First-principles data

When Ti5Pt (space group Cmmm) is calculated with PBEsol, the density of states within about 0.2 eV of the Fermi level is 1.279 states/eV per atom, the shear modulus (Hill average) is 39.33 GPa, the Young's modulus (Hill average) is 108.0 GPa, the Poisson's ratio (Hill average) is 0.374, the longitudinal speed of sound in a polycrystal is 5.082 km/s and the transverse speed of sound in a polycrystal is 2.283 km/s.

We ran optB88-vdW on Cd₅S₃Te₂ (space group I4̄m2) (-2.25% strain along the [001] axis, no transverse cell relaxation) and found that its energy relative to the unstrained cell is 2.665 meV/atom and its uniaxial stress, positive in tension is -1.238 GPa.

We ran r²SCAN+SOC on Hf2ZrMoSi2 (space group Fmm2) and found that its volume is 17.5 Å³/atom.

We ran r2SCAN on InPdIrSc (space group I4̄m2) and found that its lowest optical phonon at the zone centre (negative if imaginary) is 105.5 cm⁻¹.